Calculated properties

crystal & system & functional & remark & ΔE$_{seg}$ (reference: solute at its most stable site in bulk Mo, negative = favourable) [eV] \\
\hline
interstitial C at the asymmetric 61.9° grain boundary (1 -5 5)/(-7 -1 1) (Σ17) in bcc Mo & site ranked 14 of 64 from the most stable by a learned potential, 0.71 solute atoms per nm² & GGA-PBEsol & not checked against measurements & -1.60 \\